1. Ag at the Σ7 (321)[-111] symmetric tilt grain boundary in fcc Ir, one solute atom per 0.83 nm²: r2SCAN (remark: this method missed its lab check) solute binding energy at the most stable site relative to a substitutional site in bulk Ir, negative if bound -0.41 eV